DFT results

compound & space group & theory & result \\
\hline
Na₃Ag₃MnCl₈ & R3̄m & r²SCAN+U & mean electron mass 0.40 m_e \\
Rb₃La₃PuSe₈ & R3̄m & r²SCAN+rVV10 & mean Bader charge (Rb) 0.80 e; mean Bader charge (La) 1.86 e; mean Bader charge (Pu) 1.85 e; mean Bader charge (Se) -1.23 e \\